DFT results

## HoTlS2 (R-3m)
r²SCAN+rVV10 results
density: 7.08 g cm⁻³
formation energy with respect to competing phases: -41 meV per atom

## Ag2SrGe2 (I4/mmm)
r2SCAN results
E_f: -0.36 eV atom⁻¹

## PdPtGe2Se2 (P21)
r²SCAN, of the electrons alone, at long wavelengths results
refraction index: 4.972
birefringence Δn: 0.118

## GaAgSiSe4 (I-4)
r2SCAN results
density: 4.95 g cm⁻³
E_coh: 3.42 eV atom⁻¹
measured: GaAgSiSe4 (orthorhombic): density = 5.003 g/cm³ (180 K, calculated from X-ray cell)

## M-type TaLuO4 (C2/c)
derived from HSE06 and from the Bethe-Salpeter equation (on r²SCAN's bands) results
lowest singlet exciton energy (minimum HSE06 direct gap minus exciton binding energy): 4.92 eV

## Rb2PtP2 (Cmcm), element: Rb
r²SCAN+rVV10 results
minimum phonon wavenumber over q = 0 optical modes and cell-doubling modes (r²SCAN with a dispersion correction): 29 cm⁻¹

## AlGeSe (R-3m)
derived from a calculation of effective masses (r²SCAN on HSE06+D3's structure, without spin-orbit coupling) results
avg. in-plane m_h* from r2SCAN: 0.27 m0

## SnTiO4 (Cmm2), temperature: 300
r2SCAN results
κ_L along the highest-κ direction at 300 K (r2SCAN, BTE): 16.84 W/(m K)
lattice thermal conductivity along the least conductive direction at 300 K (BTE, r2SCAN): 9.36 W/(m K)
max/min LTC anisotropy at 300 K (DFT-r2SCAN + BTE): 1.80
r2SCAN-BTE orientationally averaged lattice thermal conductivity at 300 K in the isotopically pure limit: 13.30 W/(m K)
r2SCAN BTE mode-averaged phonon linewidth normalized by frequency at 300 K: 3.0 %
fraction of the phonon thermal conductivity carried by interband tunneling at 300 K (r2SCAN BTE): 4 %

## Y3Hg5 (P-62m)
r²SCAN+rVV10 results
spin polarization P of the electric current (P < 0 for minority spin): 0.0 %
r.m.s. velocity on the Fermi surface: 5.43 10⁵ m/s
minimum plasma energy ħω_p over all directions: 3.72 eV
ρ_0λ: 14.3 10⁻¹⁶ Ω m²
minimum ρλ over the transport axes: 8.2 10⁻¹⁶ Ω m²
resistivity–mean free path product along the least favorable axis: 22.8 10⁻¹⁶ Ω m²

## Ge3(BO3)N3 (P63/m)
r2SCAN results
calculated band gap: 3.62 eV

## BaI3Br (Cm)
r²SCAN+rVV10 results
volume: 41.5 Å3/atom

## Li3AuO2H2 (Pmmn)
r²SCAN+D4 results
density: 4.39 g cm⁻³
formation energy with respect to competing phases: 122 meV per atom